First-principles data

BaAgZn2Ga in #44 / DFT (LDA) / mean atomic volume: 20.8 Å3/atom
Pd3Te2 in #155 / hybrid DFT (HSE06) / mean atomic volume: 21.3 Å3/atom
LiPd2Au9 in #164 / r2SCAN+rVV10 / mean atomic volume: 16.4 Å3/atom
AlBiS2 in #15 / hybrid DFT (HSE06) / mean atomic volume: 21.9 Å3/atom